Calculated properties

With r2SCAN+rVV10, we obtain for Ag_4 on TiN(111) with the next N plane completely substituted by O (non-reacted adsorption configuration) (remark: this method missed its lab check; an idealized termination) an energy of the heaped or upright form less the flat-lying form of -0.50 eV. With HSE06 on r2SCAN geometries, we obtain for an extra La atom in phosphosilicate glass with one P to eight Si (mean over cells' lowest sites) (remark: not checked against measurements; the glass is a bond-switching model) a transition level (3+/+) above Ev of 2.93 eV and a donor level (+/0) above Ev of 4.94 eV. Calculations on a freestanding rutile-type SnO₂ (P42/mnm) nanosheet with (101) faces and a thickness of 7 cation layers (uncovered surfaces) with r2SCAN+rVV10 (remark: not checked against measurements) yield a mean bond length of surface oxygen with 2 cation neighbours of 1.99 angstrom, an average Bader charge on surface O atoms bonded to 2 cations of -1.20 e, a mean bond length of surface oxygen with 3 cation neighbours of 2.13 angstrom and an average Bader charge on surface O atoms bonded to 3 cations of -1.26 e. Calculations on the NbO₂ + Cl⁺ dissociation channel of isolated NbO₂Cl⁺ with ωB97M-V//ωB97X-D3(BJ) (remark: not checked against measurements) yield a 0 K dissociation energy of 7.05 eV. Calculations on an O atom (bonded to 1 In and 2 Ga; 3.93 Å from the defect) at an O vacancy holding two H (charge 0; as two H on metals; the missing O was bonded to 3 In; nearest metals In at 1.9 Å, In at 2.2 Å, In at 2.3 Å, Zn at 2.9 Å and Zn at 3.2 Å) in amorphous In-Ga-Zn oxide (In:Ga:Zn = 4:2:3) with r²SCAN (remark: not checked against measurements; a learned potential made the glass; with the core hole its sign may differ) yield a ΔEB(O 1s, initial state) with respect to the pristine-film O average of -0.34 eV and a ΔEB(O 1s, initial state) with respect to the same site in the defect-free cell of -0.16 eV. With HSE06 ΔSCF on r2SCAN geometries, we obtain for the C–Cl complex (C_Al–Cl_O) in α-aluminum(III) oxide (charge +2, atom: Cl with 3 Al at 2.15 to 2.28 Å, 1 C at 2.60 Å and 6 O at 2.62 to 2.72 Å, part of the defect) (remark: such values missed their lab check, which had only other elements) a Cl 2p binding energy minus that of chlorine substituting for oxygen in charge state +1 of -0.93 eV. Calculations on the reaction O-H* + SiMe2(tBu)(NMe2) → O-SiMe2(tBu)* + HNMe2 (SiMe2(tBu)(NMe2) = (tert-butyl)(dimethylamino)dimethylsilane) on a-SiO₂ slab with 4.1 surface OH per nm² (surface cell area 1.45 nm²) with ωB97M-V//r2SCAN+rVV10 (remark: not checked against measurements; one patch of a glass that a learned potential made; the slab has a lower form) yield a ΔE, separated reactants → adsorbed products of -1.55 eV, a ΔEr for non-interacting reactants going to non-interacting products of -1.14 eV and an energy required to desorb the gaseous product of 0.41 eV. With r2SCAN+rVV10, we obtain for the reaction O-H* + AlMe2(OiPr) → O-AlMe(OiPr)* + CH4 (first ligand exchange) on amorphous Ta₂O₅ with an areal OH density of 4.7 groups/nm² (1.27 nm² supercell) (remark: one patch of a glass that a learned potential made) a product-state bond length of the newly formed Al–O bond of 1.84 angstrom. With collision-limit rate theory on CCSD(T)//ωB97X-D3(BJ), we obtain for gas-phase ligand exchange between HfI₄ and AlH₃ to form HfHI₃ and AlH₂I (remark: not checked against measurements; no saddle was found, and the real rate may be far lower) an upper bound on log10(k∞/cm³ molecule⁻¹ s⁻¹) at 100 °C of -13.8, an upper bound on log10(k∞/cm³ molecule⁻¹ s⁻¹) at 200 °C of -12.4, an upper bound on log10(k∞/cm³ molecule⁻¹ s⁻¹) at 300 °C of -11.4 and an upper bound on log10(k∞/cm³ molecule⁻¹ s⁻¹) at 400 °C of -10.7. With ωB97M-V//ωB97X-D3(BJ), we obtain for gaseous WFCl2 (name: dichlorofluorotungsten) a spin degeneracy of the electronic ground state of 4. With ωB97M-V//ωB97X-D3(BJ), we obtain for the gas-phase ion-pair formation e⁻ + SnCl3(OCH2CF3) → SnCl2(OCH2CF3)⁺ (rearranged) + Cl⁻ + e⁻ (remark: not checked against measurements) a minimum energy thermochemically required for the reaction at 0 K of 8.12 eV. With HSE06, we obtain for substitutional defect Ga_S in an unsupported GaS sheet one monolayer thick (remark: the defect holds the carrier little better than the perfect sheet does; the same atoms are lower as another defect; such values missed their lab check) a double donor level (2+/+) above Ev of -0.22 eV, a double donor level (2+/+) below Ec of 3.46 eV and an ε(+2/+1) vs. vacuum of -6.99 eV.